Simulation summary

crystal & space group & theory & result \\
\hline
tetragonal AlAuCu$_{2}$ & P4/mmm & r2SCAN & mean Bader charge (Cu) -0.11 e; mean Bader charge (Au) -1.43 e; mean Bader charge (Al) 1.66 e \\
tetragonal PS$_{4}$Tb & I4$_{1}$/acd & r2SCAN & mean electron mass 1.80 electron masses \\
cubic AsNiV$_{6}$ & Pm$\bar{3}$ & r2SCAN & absorption of a small sphere in water (400 to 700 nm) 11 μm²/μm³; absorption of a small sphere in water (700 to 1350 nm) 2.6 μm²/μm³ \\
monoclinic GeN$_{3}$P & P2$_{1}$ & r2SCAN & mean electron mass 0.55 electron masses \\